Computed values

transition-state theory on HSE06-D3(BJ)//r2SCAN+rVV10 run on SiOCH model surface of methylated a-SiO2 (2.8 Si-CH3/nm², 1.4 OH/nm²), reaction O-H* + Ru(EtCp)2 → O-Ru(EtCp)* + EtCpH (Ru(EtCp)2 = bis(ethylcyclopentadienyl)ruthenium) at a full inhibitor layer of 1,3-dimethylimidazol-2-ylidene (bound by IMe + H* → C5H9N2*; 0.7 per nm²), A = 1.45 nm², P = 10 Pa (remark: not checked against measurements; one patch of a glass that a learned potential made; the slab may have a lower form; with estimated vibrations) finished: Arrhenius parameter Ea for the rate constant from the adsorbed state at 250 °C = 2.44 eV, lg(k/s⁻¹) for the reaction starting from the adsorbed state, 250 °C = -10.3, log10 of the back-reaction rate constant in s⁻¹ at 250 °C = 6.9, Arrhenius activation energy of the gaseous product's desorption step, 250 °C = 1.27 eV, common logarithm of k_des in s⁻¹ for the volatile product at 250 °C = 7.0, decadic logarithm of the reaction probability per incident molecule at 250 °C = -20.4
transition-state theory on rev-vdW-DF2//r2SCAN+rVV10 run on bare (111) face of copper, reaction BuCCH → C6H9* + H* (by C-H scission; BuCCH = 1-hexyne), A = 0.88 nm², P = 10 Pa (remark: this method missed its lab check on sticking probabilities) finished: Arrhenius parameter Ea for the rate constant from the adsorbed state at 250 °C = 1.45 eV, lg(k/s⁻¹) for the reaction starting from the adsorbed state, 250 °C = 0.2, log10 of the back-reaction rate constant in s⁻¹ at 250 °C = 3.4, decadic logarithm of the reaction probability per incident molecule at 250 °C = -4.2